DFT results

As1 Ba1 Rh1 (space group P6$_{3}$/mmc) (face: (0 0 1)) was studied in r²SCAN+rVV10, where its surface energy of the lowest termination of (001) equals 0.72 J/m² and its work function of the lowest termination of (001) equals 2.97 eV.
The (201) surface of NiOsSb4 (space group C2/m) (no spin) was studied in r²SCAN+rVV10, where its surface energy equals 1.15 J/m².
Mg2SeS (space group R-3m) was studied in HSE, where its calculated least direct gap equals 3.71 eV and its calculated band gap with spin-orbit coupling equals 2.75 eV.
Within r²SCAN, the neutral O vacancy ($\mathrm{V_{O}}$) in Ca1 Cu2 O2 (space group I4$_{1}$/amd) is found to have a change of the net moment by a vacancy of 0.00 μB.
Within r²SCAN, SrCd4Sn2 (space group Cmmm) is found to have an energy of formation of -0.25 eV per atom.
Ga4 Ge1 Mg2 (space group I4/mmm) was studied in r²SCAN+rVV10, where its shear modulus equals 24 GPa and its Young's modulus equals 64 GPa.
A (001) slab of K1 La1 Te4 (space group P4/nbm) was studied in r²SCAN (remark: may be polar), where its surface energy equals 0.55 J/m².
An O interstitial ($\mathrm{O_{i}}$) in barium borate (space group R3c) was studied in r²SCAN, where its binding energy of one added O atom equals -0.97 eV, its volume that one added O atom takes up equals 5.9 Å³ and its change of the cell's net moment with one O atom added equals 0.00 μB.
Se4 Ta1 Ti2 (space group C2/m) was studied in r²SCAN, where its calculated band gap equals 0.00 eV.
Within r²SCAN, the (101) surface of PmIrSi2 (space group Cmcm) is found to have a surface energy of 1.50 J/m².
Ta4SeS (space group P4mm) was studied in rev-vdW-DF2, where its calculated band gap equals 0.00 eV.
Within r²SCAN, a (103) slab of Ga1 Sb16 Si7 Zn8 (space group I-4) is found to have a surface energy of 0.67 J/m².